AlYGeO₅ (Pbam, #55), (010) in-plane biaxial strain of +4.5%; DFT-r2SCAN; strain energy: 41.76 meV per atom; mean in-plane normal stress in the tension-positive convention: 12.99 GPa
stannite-type ZnCu₂GeTe₄, (110) in-plane biaxial strain of +0.5%; DFT-PBEsol; strain energy: 0.243 meV per atom; mean in-plane normal stress in the tension-positive convention: 0.503 GPa
SnSr₂O₄ (P4₂/ncm, #138), [001] axis strained uniaxially by +0.5%; rigid-ion Morse (force field) (remark: doubtful); strain energy: 0.191 meV per atom; uniaxial stress σ (positive in tension): 0.826 GPa
NbTlBa₂O₆ (R-3, #148), [0001] axis strained uniaxially by +0.8%; DFT-PBEsol; strain energy: 0.439 meV per atom; uniaxial stress σ (positive in tension): 1.186 GPa
LaAsO₄ (I4₁/amd, #141), (001) in-plane biaxial strain of -1%; DFT-r2SCAN; strain energy: 2.125 meV per atom; mean in-plane normal stress in the tension-positive convention: -1.995 GPa
Cd4S2SeTe (P3m1), -2% uniaxial strain along [0001]; Stillinger-Weber (force field); strain energy: 3.043 meV per atom; uniaxial stress σ (positive in tension): -1.763 GPa
CoZrSi (Pnma, #62), biaxially strained by +3% in the (100) plane, cell otherwise fixed; PET-OMAD-S (machine-learned potential); strain energy: 29.42 meV per atom; mean in-plane normal stress in the tension-positive convention: 10.25 GPa
Ni₅Pd₄CoFe (Cm, #8), (001) in-plane biaxial strain of +1.5%; EAM (force field); strain energy: 3.315 meV per atom; mean in-plane normal stress in the tension-positive convention: 2.727 GPa